LiRh3 [Imm2, orthorhombic], DFT-r2SCAN optimised structure, a0 < c0 < b0 by r2SCAN + Boltzmann transport with a constant relaxation time (remark: this method missed its lab check on Hall coefficients for a constant mean free path; so anisotropic that a polycrystal's value can lie far from the mean) -> ordinary low-field Hall coefficient RH for B ∥ a at 295 K (negative for electrons) 0.641 ×10⁻¹⁰ m³/C, ordinary RH (B ∥ b, B → 0, 295 K) 0.892 ×10⁻¹⁰ m³/C, ordinary Hall coefficient R0 in the low-field limit (T = 295 K, H ∥ c, negative for electrons) 1.25 ×10⁻¹⁰ m³/C, ordinary Hall coefficient R0 in the weak-field limit at 295 K, averaged over directions (negative for electron-like carriers) 0.927 ×10⁻¹⁰ m³/C
Si(001) 2x1 (rest of the surface covered with H), reaction F* + H* → HF(g) (recombinative desorption) at the two atoms of one dimer (Si-F and Ge-H), lateral cell size 2.36 nm² by r2SCAN+rVV10 -> change in outward dipole moment per cell from the initial surface to the transition state 0.12 e Å, Hirshfeld partial charge of the reacting Si at the TS 0.13 e, Hirshfeld partial charge of the reacting Ge at the TS -0.10 e, Hirshfeld partial charge of the reacting F at the TS -0.09 e, Hirshfeld partial charge of the reacting H at the TS 0.11 e, change in slab dipole per cell along the outward normal from before to after the step, once any volatile product has left 0.06 e Å
free-standing (101) slab of polar orthorhombic (Pca21) ZrO2 with 8 cation layers, top and bottom surfaces each with 1 adsorbed H2O per 37 Å² cell, polar direction c by PBEsol on r2SCAN+rVV10 geometries (remark: not checked against measurements; it may have no barrier to the lower form; sensitive to the arrangement of H; only metastable) -> E_vac(P+ face) − E_vac(P− face) -1.86 eV
adlayer of CuCp on Al-terminated θ-CuAl2(001), lateral cell area: 1.83 nm² by r2SCAN+rVV10//rev-vdW-DF2 (remark: not checked against measurements; lies above a mixture of thinner and denser layers in rev-vdW-DF2) -> adlayer formation energy per adsorbate at 1.1/nm², with bulk Cu, gaseous CH4 and gaseous H2 as reference states 5.97 eV, adlayer formation energy per adsorbate at 2.2/nm², with bulk Cu, gaseous CH4 and gaseous H2 as reference states 6.02 eV
gas-phase dissociative electron attachment e⁻ + Mn(MeCp) → Mn + MeCp⁻ by ωB97M-V//ωB97X-D3(BJ) (remark: not checked against measurements) -> thermodynamic threshold energy at 0 K 0.47 eV
amorphous HfO2 with 6.7 OH/nm², reaction O-H* + HfCl4 → O-HfCl3* + HCl at a full inhibitor layer of trimethoxy(propyl)silane (bound by Si(nPr)(OMe)3 + H* → SiC5H13O2* + CH4O; 2.5 per nm²), less one molecule per cell,, slab cell with a surface area of 1.19 nm² by rev-vdW-DF2//r2SCAN+rVV10 (remark: not checked against measurements; one patch of a glass that a learned potential made) -> energy of the transition state with respect to the separated reactants -0.72 eV, activation energy from the adsorbed state 0.74 eV, ΔETS, inhibited minus uninhibited surface, each at its best site 0.59 eV, reaction energy with the products still adsorbed, referenced to the separated reactants -1.18 eV, overall energy change of reaction from isolated reactants to isolated products -0.78 eV
vacant O site near the boundary between non-crystalline Al2O3 and non-crystalline In3GaZn2O8, 3-coordinated site (all Al) in amorphous Al2O3, 3.2 Å away from interface 2 by HISS (remark: one site in one model; shallow levels aren't counted; a nearby site is lower; a lower state of another sort isn't counted; a lower structure may be missing) -> stable charge q between the valence and conduction band edges of a-In3GaZn2O8 2 e
wurtzite AlN [P63mc], interstitial H, net spin 0 μB at charge +1 and 1 μB at charge 0, in a metastable form at charge 0 by r2SCAN + one-dimensional multiphonon theory with HSE06 coupling (remark: one charge is never the lowest (negative U); from an extrapolated curve; near or past the s-wave limit, so it only shows fast capture; such values missed their lab check badly, and real capture can be far faster) -> electron capture cross section by direct multiphonon emission at room temperature for the defect in charge state +1 8.7e-15 cm²